PBEsol on rescaled r2SCAN geometries predicts that an unsupported (110) film with a thickness of 0.62 nm, made of CoSi in P213, no. 198 (12 atomic layers, Si-terminated on both faces and cut 0.58 Å above the next Co/Si layer, ordered Cl adlayer of 3.7 atoms/nm² on the top face, 300 K, current along [1-10]) (remark: not checked against measurements; functionals differ widely on its moments) has a ballistic-limit G/W (chemical potential shift Δμ = -0.2 eV) of 1.51 G₀/nm, a ballistic-limit G/W (chemical potential shift Δμ = -0.1 eV) of 2.54 G₀/nm, a ballistic-limit G/W (chemical potential shift Δμ = +0.1 eV) of 3.69 G₀/nm and a ballistic-limit G/W (chemical potential shift Δμ = +0.2 eV) of 3.00 G₀/nm. DFT (PBEsol) gives randomly distributed substitutional In on Al sites in Al in Fm-3m, no. 225 (c = 5.8/100 per lattice site) a typical dNN(In–In) of 3.63 angstrom, a typical separation of In from its nearest Al neighbour of 2.90 angstrom and a typical dNN(Al–Al) of 2.80 angstrom. LAK on r2SCAN geometries gives Ce-substituted cubic SrTiO3 (Pm-3m) ([Ce] = 6.2×10²⁰ cm⁻³, 3.7% of Ti sites) (periodically repeated neutral dopants, lattice constants fixed at the undoped r2SCAN values, no SOC) (remark: not checked against measurements; forms that distort the whole host were lower) a calculated E_LUMO − E_HOMO of the doped cell over the sampled k-points of 2.537 eV. r2SCAN meta-GGA gives a Zn atom (bonded to 4 O at 1.94 to 1.97 Å) in amorphous In-Ga-Zn-O (In:Ga:Zn = 2:1:3) (sample 6, generated by quenching, no defect introduced) (remark: such values missed their lab check; a learned potential made the glass) a ⁶⁷Zn quadrupolar coupling constant C_Q of 17.7 MHz and a quadrupolar asymmetry parameter ηQ of 0.72. r2SCAN+rVV10 predicts that a ferroelectric Pca2_1 Hf0.5Zr0.5O2(001) film sandwiched between W(110) electrodes under short-circuit conditions (8 cation planes thick, ordered alloy, bcc W strained to fit the film, abrupt single-domain model, polarization counted from cubic fluorite, with Mg in place of all the outermost cations and 1 O removed for each outermost cation at its top interface, polarized away from the top interface, planes counted from the interface that the polarization points away from) (remark: not checked against measurements; the film became distorted at an interface) has a Bader charge averaged over the cations in cation plane 7 of 2.67 e and a Bader charge averaged over the cations in cation plane 8 of 2.32 e. HSE06 hybrid DFT gives Ir on Al's site in AlSb in F-43m a ZPL position for hole capture by a center of charge -1 of 0.92 eV, a Franck–Condon shift for hole capture at charge -1 of 0.15 eV, an average vibrational quantum for hole capture by a center of charge -1 of 28 meV, a lower bound on the Huang–Rhys factor S for hole capture in charge state -1 of 5.5, a classical nonradiative hole-trapping barrier (defect charge -1 before capture) of 0.99 eV and a peak photon energy emitted if hole capture by the -1 charge state is radiative of 0.77 eV. HSE06 on r2SCAN geometries predicts that an In atom (bonded to 5 O and 1 H; to 6 O without the defect; 2.02 Å from the defect) at an O vacancy holding one H (charge +1; as H on metal; the missing O was bonded to 1 In, 2 Ga and 1 Zn; nearest metals Ga at 1.9 Å, In at 2.4 Å, Zn at 2.5 Å, Ga at 2.6 Å and Ga at 3.5 Å) in amorphous In-Ga-Zn oxide (In:Ga:Zn = 3:2:1) (remark: such values missed their lab check, which had only other elements; a learned potential made the glass) has a ¹¹⁵In quadrupole coupling C_Q (eQV_zz/h) of 267 MHz. r2SCAN meta-GGA predicts that Si-site Zr at a full 60° dislocation in Si in Fd-3m, no. 227 (Burgers vector 1/2⟨110⟩, line along ⟨110⟩, glide plane (111), core structure: glide set, with a 5/7 ring and its core atoms paired along the line, one defect per 15.4 Å of line) (remark: this method missed its lab check; the clean dislocation would itself be charged) has a binding energy to the dislocation in charge state 0 (positive = attractive) of 1.69 eV. DFT (PBEsol) gives a single sodium atom on the (0001) face of titanium (remark: the same calculation in r2SCAN+rVV10 missed its lab check on metal adatoms; the program warned about an electronic state) an E_ads (vs. isolated atom, negative = bound) of -2.086 eV. HSE06 ΔSCF on r2SCAN+rVV10 geometries gives an N atom (bonded to 2 C and Hf; N-C 1.45 Å, N-Hf 2.08 Å) of intact adsorbed Hf(NEtMe)4 on amorphous InGaZnO4 surface with OH at an areal density of 6.9 nm⁻² (adsorption density 0.43 nm⁻²) (remark: not checked against measurements; one small patch, and a learned potential made the glass; the surface is metastable, as it has a lower form; at best metastable, as a reacted form is lower) a ΔBE(N 1s) relative to N bonded to 2 C and 1 Hf in Hf(NEtMe)4(g) of -0.54 eV. ωB97X-D3(BJ) predicts that Ta(CH3)3Cl2 + OH → Ta(CH2)(CH3)2Cl2 + H2O (abstraction, gas phase) has a ΔrS(298 K, 1 bar) of 21.9 J/(mol K) and a ΣZPE(products) − ΣZPE(reactants) of -1.0 kJ mol⁻¹. RPBE//rev-vdW-DF2 predicts that CH3CH2OH adsorbed on Ru(0001) precovered with 3.1 Me-amd per nm² (1.59 nm² cell, Me-amd: N,N'-dimethylacetamidinate) (remark: the same calculation in rev-vdW-DF2 missed its lab check on clean surfaces) has an adsorption energy E_ads (negative = bound) of 0.78 eV. PBE0-D3(BJ)/SMD//B3LYP-D4 predicts that the aqueous oxidation of the Si-Si bond of SiH3-SiH3 (a cluster model of silicon) by H2O2 with H3O⁺ (extra explicit H2O: 3, etchant: 1 M and preassociated, oxidation: single-step) (remark: this method missed its lab check; another saddle is lower in this method) has a log10 of the Eyring rate constant per bond (s⁻¹) at 25 °C and 1 M preassociated etchant of -8.7. harmonic transition-state theory on rev-vdW-DF2 gives the reaction Co(tmeda)Cl2* → CoCl2* + tmeda* on Si-terminated CoSi2(111) precovered with 8.1 H per nm² (1.49 nm² cell, tmeda: tetramethylethylenediamine) (remark: this method missed its lab check on clean surfaces' barriers; an adsorbed state may be short-lived; it may split as it lands; the layer has a lower arrangement that the search missed; may be too fast, as any rise to the separated fragments isn't counted) a log10 of the forward rate coefficient in s⁻¹ at 200 °C of 6.1, a log10 of the forward rate coefficient in s⁻¹ at 300 °C of 7.4 and a log10 of the forward rate coefficient in s⁻¹ at 400 °C of 8.3. HSE06 on r2SCAN+rVV10 geometries predicts that a bilayer of H-MoSTe (S-Mo-Te from the bottom) in AbA BcB stacking (sites lettered from the bottom, anions in capitals) (remark: not checked against measurements; rough, as the gap is nearly or fully closed) has an Ev(Γ) vs. top-surface vacuum level of -3.383 eV, a VBM weight on layer 1 from the bottom of 98 %, a VBM weight on layer 2 from the bottom of 2 %, an EC(K) − E_vac,top of -3.235 eV, a fraction of the CBM state localized on layer 1 from the bottom of 0.00 % and a fraction of the CBM state localized on layer 2 from the bottom of 100 %. r2SCAN meta-GGA gives an O atom (bonded to 2 Ga and 1 Zn; 2.95 Å from the defect) at interstitial H (charge -1; as a hydroxyl; nearest metals Ga at 2.4 Å, Zn at 2.5 Å, Zn at 2.7 Å, Ga at 3.2 Å and Ga at 3.2 Å) in amorphous oxide of Ga and Zn in the atomic ratio 2:1 (remark: such values missed their lab check; a learned potential made the glass; metals trap two of the electrons; the sign means little, as η is near 1) a ¹⁷O quadrupole coupling constant (C_Q) of -4.31 MHz and a quadrupolar asymmetry parameter ηQ of 0.94. RPBE//rev-vdW-DF2 predicts that SiI adsorbed on silicon-terminated TaSi2(10-12) after deposition of 15.7 at./nm² of silicon (lateral cell area: 1.53 nm²) (remark: the same calculation in rev-vdW-DF2 missed its lab check on clean surfaces; the surface itself rearranges; the layer rearranges into a lower form than its reference; the layer is metastable) has a reaction energy to form it from the gases SiH4, HI and H2 of -0.79 eV and a shift in adsorption energy vs. the clean surface (positive if weaker) of 0.32 eV. LDA on r2SCAN+rVV10 geometries gives a β-Ga2O3(100) slab in vacuum (6 cation layers, bulk space group C2/m) (indexed on a 12.2 × 3.0 × 5.8 Å cell, 2×1 cell, bare, doped with 1 Mg for Ga and 1 interstitial H per 35 Å² cell, dopants in the second cation layer) (remark: not checked against measurements) a solution energy (taking up rock-salt MgO and H2O and giving off β-Ga2O3) of -0.212 eV per Mg and a ΔE_vac(doped) − ΔE_vac(undoped) with ΔE_vac taken as dopant-side face minus far face of 0.12 eV. DFT (PBEsol) predicts that substitutional B on an Si site at the coincidence interface between tetragonal MoSi2(110) and TiN(001) (1.06 nm² of interface per solute atom, surface cell ratio 6:12, relative rotation 1.7°, residual TiN strain 2.7% / -3.8%) (remark: the same calculation in r2SCAN missed its lab check; an idealized interface, with no sites tried inside the TiN) has a Rice-Wang ΔW_sep per solute, solute retained on the cleaved TiN surface (< 0 embrittling) of 2.59 eV. RPBE ΔSCF on r2SCAN+rVV10 geometries gives a C atom (in CH3; bonded to 3 H, and to 3 Cu of the surface) of reacted CdMe2 (split into CH3Cd (on Cu) and CH3 (on Cu)) on adsorbate-free Cu(111) (adsorption density 1.14 nm⁻²) (remark: its lab check passed, but had no case like this; other products may be lower) a C 1s binding energy (referenced to the Fermi level, calibrated to one measured line) of 283.70 eV. DD-PBE0 on HSE06 geometries predicts that the V_Ge-F_i complex in diamond-cubic Ge in Fd-3m, no. 227 (at the measured lattice, charge -1, spin 1, about Cs symmetry, nucleus: Ge with 3 Ge at 2.47 to 2.53 Å, 3.36 Å from the atom with the most spin) (remark: the ground state is unsure; probably depends on the cell's size) has a spin density integrated over the atom's Voronoi cell of 0.155 electrons. r2SCAN + one-dimensional multiphonon theory with HSE06 coupling gives the Tc_In defect in c-In2O3 (6-fold O-coordinated In site, mean distance 2.19 Å, total magnetic moment 1 μB for q = +3 and 2 μB for q = +2) (remark: from an extrapolated curve; other routes probably dominate; depends on where the coupling is taken; such values missed their lab check badly, and real capture can be far faster) an electron-capture cross section of the +3 charge state at 300 K, direct multiphonon process of 2.1e-16 cm². r2SCAN meta-GGA gives Si on Ga's site next to Zn on Ga's site in wurtzite GaN in P63mc (charge 0, C1 symmetry, local vibrational mode: the 8th highest of 8, in a phonon gap) a mode KE fraction on one nearby Zn of 0.03 and an angle between the c axis and the displacement of the defect Si atom of 79 degrees. DD-PBE0 on HSE06 geometries gives the W_Ga defect in β-Ga2O3 in C2/m, no. 12 (charge 0, spin 3/2, on the Ga site with 6 O at a mean 2.00 Å, about Cs symmetry, nucleus: Ga with 6 O at 1.92 to 2.08 Å, 3.1 Å from the atom with the most spin, mean of 2 alike) (remark: the isotropic part lacks core polarization) a Fermi contact term for ⁶⁹Ga of 72.7 MHz and a dipolar hyperfine coupling T(⁶⁹Ga) (A∥ = A_iso + 2T) of 0.88 MHz.